We ran B3LYP-D4/C-PCM on the aqueous cleavage of the Si-O bond of Si(OSiH3)2(CH3)-OSiH3 (a cluster model of a low-k organosilicate) by OH⁻ (3 further explicit waters, etchant at 1 mol/L, associative path) (remark: this method missed its lab check) and found that its ΔG at 25 °C from the lower to the upper of the two points defining the ωB97M-V barrier is 73.2 kJ mol⁻¹.
We ran DFT (r2SCAN) on the Vac<sub>O</sub>-Zr<sub>Si</sub> complex in quartz (SiO<sub>2</sub>) (P3<sub>2</sub>21) (charge 0) (remark: the vacancy's electrons may be shared out unevenly) and found that its Bader charge on a single O atom at 3.4 Å from the defect centre is -1.62 e, its Bader charge on a single Si atom at 3.4 Å from the defect centre is 3.22 e, its Bader charge on a single O atom at 3.5 Å from the defect centre is -1.62 e, its Bader charge on a single O atom at 3.6 Å from the defect centre is -1.62 e, its average Bader charge of 2 Si atoms 3.8 Å from the defect center is 3.22 e and its Bader charge on a single O atom at 3.9 Å from the defect centre is -1.62 e.
We ran DFT-PBEsol on t-ZrO<sub>2</sub> (space group P42/nmc) with 6.25% Ge placed in adjacent cation planes in turn, the planes perpendicular to c of the polar phase (stress-free, Zr30Ge2O64 cell) (remark: the same calculation in r2SCAN+rVV10 missed its lab check) and found that its E − E_Pca2_1 is -22.7 meV per formula unit.
When the reaction Si-O + HBr → Si-Br + H-O of one molecule with one Si-O bond in glassy Si<sub>2</sub>N<sub>2</sub>O (at one 1.62 Å bond picked for a low transition state, with the attacked Si bonded to 2 O and 2 N, and the leaving O to 2 Si at an angle of 120° to the bond, in the product) is calculated with r2SCAN+rVV10 (remark: a learned potential made the glass; the attacked bond doesn't fully break), the d(Si–O) between the attacked and leaving atoms is 1.74 Å, the distance between the attacked Si and the Br of the molecule is 2.40 Å, the distance of the transferred hydrogen atom from the molecule's bromine atom is 2.75 Å and the interatomic distance between the departing O and the migrating H is 1.03 Å.
When a freestanding 0.59 nm (001) film of NbAs (I4<sub>1</sub>md) (4 atomic layers, unlike faces with the top one Nb-terminated, with 8.3 F atoms/nm² adsorbed in an ordered layer on the top face) is calculated with PBEsol + non-self-consistent spin-orbit coupling on rescaled r2SCAN geometries (remark: functionals differ widely on its moments), the N(E<sub>F</sub>) per atom of the conductor is 0.712 states/(eV atom).
When the dissociation of adsorbed NCCN into adsorbed CCN and N on Ru(0001) is calculated with r2SCAN+rVV10//rev-vdW-DF2 (remark: not checked against measurements), the ΔE of reaction with adsorbates at infinite separation is -1.53 eV.
When gaseous Ti(OMe)2 (name: dimethoxotitanium) is calculated with CCSD(T)//ωB97X-D3(BJ) (remark: not checked against measurements), the first vertical ionization energy is 6.58 eV, the ionization energy (adiabatic) is 6.37 eV, the vertical electron affinity (VEA) is 0.53 eV, the electron affinity (adiabatic) is 0.57 eV and the E(neutral) − E(anion) at the anion's equilibrium geometry is 0.59 eV.
When an In atom (bonded to 6 O; to 5 O without the defect; 3.14 Å from the defect) at interstitial H (charge +1; as a hydroxyl; nearest metals In at 2.8 Å, Zn at 2.9 Å, In at 3.0 Å, Zn at 3.0 Å and In at 3.1 Å) in low-density amorphous InGaZnO<sub>4</sub> (5.24 g/cm³) is calculated with HSE06 on r2SCAN geometries (remark: such values missed their lab check, which had only other elements; a learned potential made the glass; includes a lasting rearrangement of the glass), the nuclear quadrupole interaction constant C_Q(¹¹⁵In) is -221 MHz.
We ran r2SCAN on r2SCAN+rVV10 geometries on the reaction C=C + HF → C(F)-CH of one molecule with one C=C bond in hydrogenated a-C containing 36 atom % H (C<sub>96</sub>H<sub>54</sub> supercell) (at one 1.37 Å bond picked for a low product, with the attacked C bonded to 1 H and 2 C, and the double bond's other C to 3 C at angles of 108° and 127° to the bond) (remark: the same calculation in r2SCAN+rVV10 missed its lab check on reaction energies; the glass is a bond-switching model) and found that its ΔE<sub>r</sub> with respect to the isolated gas molecule and the empty glass host (exothermic if < 0) is -1.18 eV.
When a Si<sub>i</sub> center in TaN (P-6m2) is calculated with PBEsol on r2SCAN geometries (remark: not checked against measurements; it pushes an atom of N off its site), the impurity formation energy of Si with μ_Si = E<sub>bulk</sub>(Si) is 8.68 eV.
When NO adsorbed on the Al-terminated Al<sub>3</sub>Ti(110) surface is calculated with rev-vdW-DF2 (remark: this method missed its lab check), the adsorption energy E<sub>ads</sub> (negative = bound) is -3.09 eV and the formation energy w.r.t. NH<sub>3</sub>(g) + H<sub>2</sub>O(g) + H<sub>2</sub>(g) is 1.13 eV.
When a free pair of neutral iron and lead atoms (lowest electronic state found, relative to the separate atoms) is calculated with scalar-relativistic ωB97M-V (remark: not checked against measurements; lacks spin-orbit coupling, which matters here), the V(r = 1 Å) is 190.8 eV, the V(r = 1.1 Å) is 125.0 eV, the V(r = 1.2 Å) is 82.30 eV, the V(r = 1.3 Å) is 53.96 eV, the V(r = 1.4 Å) is 35.57 eV and the V(r = 1.5 Å) is 23.04 eV.
When the gas-phase reaction NiCl2(PMe3)2 → NiCl(PMe3)2 + Cl is calculated with a collision-limit estimate on ωB97M(2)//PBE0-D3(BJ) (remark: not checked against measurements; a ground state's spin is unsure), the upper-bound log10 k(p→∞) at 200 °C, with k in s⁻¹ is -20.5, the upper-bound log10 k(p→∞) at 300 °C, with k in s⁻¹ is -13.8 and the upper-bound log10 k(p→∞) at 400 °C, with k in s⁻¹ is -9.1.
When a Cl atom (bonded to Sn; one of 4 alike) of gaseous tin tetrachloride (SnCl4) (isolated molecule) is calculated with HSE06 ΔSCF on r2SCAN+rVV10 geometries, the Cl 2p3/2 core ionization energy (vacuum-level reference, calibrated using one measured peak) is 206.28 eV and the E<sub>B</sub>(Cl 2p3/2) − E<sub>B</sub>(Cl 2p3/2, Cl bonded to H in HCl gas) is -1.11 eV.
When wurtzite GaN co-doped with Mg (25% of cation sites) and Hf (25% of cation sites) (stress-free, one quasi-random Ga24Mg12Hf12N48 cell) is calculated with hybrid DFT (HSE06) (remark: not checked against measurements), the ε<sub>⊥</sub>(0) relative to c at fixed strain is 10.02 and the κ<sub>33</sub> (static, fixed strain) is 13.68.
We ran ωB97X-D3(BJ) on gaseous CCl4⁺ (doublet, in loosely held pieces, cation of: carbon tetrachloride) and found that its Hirshfeld charge on C is 0.14 e, its least positive chlorine partial atomic charge (Hirshfeld) is 0.05 e, its highest Hirshfeld charge on any Cl atom is 0.27 e, its net Hirshfeld spin population at the C site is 0.00, its minimum Cl atomic spin population (Hirshfeld) is 0.00 and its maximum Hirshfeld spin population ρ<sub>s</sub>(Cl) is 1.